DFT results

r²SCAN run on Pb6Sn2Te3S5 (Cm) finished: mean atomic volume = 30.2 Å³ per atom
PBEsol run on Rb2InBiI6 (R3) (remark: doubtful) finished: orientationally averaged electronic relative permittivity εr,∞ = 7.375, n_avg (long-wavelength limit, mean over directions) = 2.716
LDA run on Ag2CuAl2 (R-3m), neutral interstitial Cu, supercell size: 35 atoms, reference: pure elements (remark: doubtful: it includes the strain energy of another functional's geometry) finished: E_f = 0.11 eV
DD-r2SCANH run on Ba3Hf2MnO9 (P-3m1) finished: net magnetic moment μ = 0.20 Bohr magnetons per atom
PBEsol run on Cs2Ca2H2ClF3 (Fmmm) finished: mean atomic volume = 20.6 Å³ per atom
N12 run on SiP2, sheet finished: conduction band minimum below the vacuum level = 3.95 eV
PBEsol run on Cd2Hg4Zn6Te3Se9 (Fmm2) finished: mean atomic volume = 26.8 Å³ per atom
MEAM (force field) run on (10-10)-oriented Mn5Ni surface (P-62m), film 3.7 angstroms in thickness finished: surface formation energy = 1.56 J m⁻²
r2SCAN+rVV10 run on Hf3TiS4Se4 (Cm), two-dimensional structure, 2-layer slab finished: energy of cleavage = 0.34 J m⁻²
r²SCAN run on HfAgZn (P-6m2) finished: mean atomic volume = 17.4 Å³ per atom
r2SCAN+D3(BJ)-ATM run on Sc4AsSbBi2 (P2/m), Sn substitutional on Bi (site 1 of 2), site fraction 1/8 finished: electronic density of states near the Fermi level (within about 0.4 eV) = 0.235 states/eV per atom
mBEEF run on Cd3ZnS3Te (P3m1) finished: theoretical max. energy gap near EF = 0.364 eV, theoretical electronic gap between occupied and empty levels = 0.364 eV
r²SCAN run on ferrous tantalate (C2/m) finished: theoretical max. energy gap near EF = 1.136 eV, theoretical electronic gap between occupied and empty levels = 0.839 eV
PET-OMat-S+D3(BJ) (machine-learned potential) run on KSnH (Ama2) finished: polycrystalline shear modulus in the Voigt-Reuss-Hill approximation = 8.90 GPa, VRH Young's modulus = 22.52 GPa, Hill-averaged Poisson ratio = 0.266, speed of sound (longitudinal, polycrystalline) = 2.901 km s⁻¹, vt (polycrystal) = 1.639 km s⁻¹, elastic Debye temperature θD = 181.9 K
r²SCAN run on MgTl2SnS4 (I-42m), Ga substituting for Sn, 1 in 4 finished: unit-cell parameter a = 7.784 Å, unit-cell parameter c = 6.560 Å, mean dopant-site bond length (CN = 4) = 2.310 Å, relative change in volume per atom = -3.269 %
r²SCAN run on (110)-oriented Hf2CN surface (P4/nmm), film 11.4 angstroms in thickness finished: work function = 2.73 eV